First-principles data

wz-AlN with Hf and compensating vacancies on 6.25% and 2.08% of the cation lattice sites, respectively, (0001) thin film under +1% biaxial strain, one quasirandom Al44Hf3N48 supercell by LDA (remark: the same calculation in r2SCAN+rVV10 missed its lab check) -> ε_∞,⊥ 4.71, optical dielectric constant along the c-axis 4.94
wurtzite Al0.75Sc0.25N containing 16.7 at.% yttrium relative to total cations, (0001) thin film under +3% biaxial strain, one quasirandom Al28Sc12Y8N48 supercell by r²SCAN+rVV10 (remark: this method missed its lab check) -> ε_∞,⊥ 5.30, optical dielectric constant along the c-axis 5.55